DFT results

We ran DFT (PBEsol) on ZnZr2 (I4/mmm, tetragonal) and found that its resistivity times mean free path, ρλ (in the basal plane) is 8.643 10⁻¹⁶ Ω m² and its resistivity times mean free path, ρλ (along c) is 11.70 10⁻¹⁶ Ω m².